Calculations on Mg2Pt3Sn2 in R3m with DFT (r2SCAN) yield a formation energy from the elements of -0.70 eV/atom.

With DFT (r2SCAN), we obtain for V<sub>2</sub>Si in Pnma a formation energy from the elements of -0.54 eV/atom.

Calculations on Y<sub>10</sub>C<sub>3</sub>Bi<sub>4</sub> in I4/mmm with DFT (r2SCAN) yield a formation energy from the elements of -0.74 eV/atom.

Calculations on Zr5C3Bi2 in R-3m with DFT (r2SCAN) yield a formation energy from the elements of -0.82 eV/atom.